{"formula": "gas-phase abstraction Ru(PhEt)(chd) + OH → Ru(cyclo[C(CHCH3)CHCHCHCHCH])(chd) + H2O", "case": "PhEt: ethylbenzene, chd: 1,3-cyclohexadiene", "xc": "transition-state theory with Eckart tunneling on PBE0-D3(BJ)//ωB97X-D3(BJ)", "remark": "not checked against measurements; in ωB97M-V at 300 °C it's limited by collisions, so only an upper bound; overstated, as the saddle lies below the reactants; a second search found a slower path, over a saddle", "log10 of the rate constant in cm³ molecule⁻¹ s⁻¹ (100 °C, high-pressure limit)": -9.3, "log10 of the rate constant in cm³ molecule⁻¹ s⁻¹ (200 °C, high-pressure limit)": -9.2, "log10 of the rate constant in cm³ molecule⁻¹ s⁻¹ (300 °C, high-pressure limit)": -9.2, "log10 of the rate constant in cm³ molecule⁻¹ s⁻¹ (400 °C, high-pressure limit)": -9.2}
{"formula": "zinc-blende GaSb", "sg": "F4̄3m", "case": "Mg dopant on a Ga site (MgGa), charge state -1, free-carrier scattering neglected, defect concentration 1 × 10²⁰ cm⁻³", "xc": "HSE06 (partly with r2SCAN force constants) + T-matrix and Boltzmann transport", "remark": "the same calculation in r2SCAN missed its lab check on dopants that give free carriers", "mean phonon-defect scattering rate from the mass change alone (0.5 THz) [ns⁻¹]": 0.0068, "mean phonon-defect scattering rate from the mass change alone (1 THz) [ns⁻¹]": 0.14, "mean phonon-defect scattering rate from the mass change alone (1.5 THz) [ns⁻¹]": 1.6, "mean phonon-defect scattering rate from the mass change alone (2 THz) [ns⁻¹]": 9.5, "mean phonon-defect scattering rate from the mass change alone (3 THz) [ns⁻¹]": 7.5}
{"formula": "Ga-doped Si₃Ge (P-4m2, 3.12% of Ge sites substituted, 3.8×10²⁰ cm⁻³)", "case": "non-SOC calculation, ordered alloy host at its undoped r2SCAN lattice constants, periodic neutral impurity array", "xc": "TASK on r2SCAN geometries", "remark": "not checked against measurements", "Fermi level below the valence band edge (undoped host with as many holes in rigid bands) [eV]": 0.209, "density of states at the Fermi level (undoped host with as many holes in rigid bands) [per eV per cm³]": 3e+21}
{"formula": "gas-phase dissociative electron attachment e⁻ + TiMeCl → TiCl⁻ + CH3", "xc": "r2SCAN-D4//ωB97X-D3(BJ)", "remark": "not checked against measurements", "thermochemical threshold energy at 0 K [eV]": 1.68}
{"formula": "gaseous ZnF(acac)⁺", "case": "doublet, cation of: (acetylacetonato)fluorozinc", "xc": "ωB97X-D3(BJ)", "Hirshfeld charge on the Zn atom [e]": 0.72, "Hirshfeld charge on the F atom [e]": -0.35, "Hirshfeld charge on the acetylacetonato ligand [e]": 0.63, "Hirshfeld spin population on the Zn atom": 0.01, "Hirshfeld spin population on the F atom": 0.00, "Hirshfeld spin population on the acetylacetonato ligand": 0.99}
{"formula": "InGaZnO₄ (amorphous)", "case": "Zn atom (bonded to 4 O; 3.62 Å from the defect) at interstitial H (charge -1; as H on metal; nearest metals Zn at 1.6 Å, Ga at 1.8 Å, Ga at 2.7 Å, In at 3.1 Å and Ga at 3.3 Å)", "xc": "r2SCAN meta-GGA", "remark": "such values missed their lab check; a learned potential made the glass; usually not the lowest form at this charge", "quadrupole coupling C_Q of ⁶⁷Zn [MHz]": 27.4, "field-gradient asymmetry η": 0.38}
{"formula": "the reaction SiH2I2* → SiHI2* + H* on Ni/Si-terminated NiSi(010) (axes b < a < c)", "xc": "rev-vdW-DF2", "remark": "not checked against measurements; a bond is so stretched that an adsorbate may be little more than its pieces", "reaction energy (each species adsorbed separately) [eV]": -0.71}
{"formula": "t-phase ZrO₂ (P42/nmc) with 18.8% Gd (cation-site basis) and 4.69% compensating O vacancies (O-site basis)", "case": "cell and ions relaxed to zero stress, single Zr₂₆Gd₆O₆₁ SQS cell", "xc": "r2SCAN+rVV10", "remark": "not checked against measurements; nearer to cubic than to tetragonal", "shortest edge of the pseudocubic cell [Å]": 5.155, "middle edge of the pseudocubic cell [Å]": 5.163, "longest edge of the pseudocubic cell [Å]": 5.163}